First-principles data

RPBE predicts that diffusion of host Ru atoms along the [1-100](11-24) STGB of HCP ruthenium (remark: the same calculation in r2SCAN missed its lab check) has an E_m(V_Ru) along [1-100] of 1.52 eV, an E_m(V_Ru) along [22-4-3] of 1.26 eV, a Ru self-interstitial migration energy along [1-100] of 1.85 eV and a Ru self-interstitial migration energy along [22-4-3] of 1.27 eV.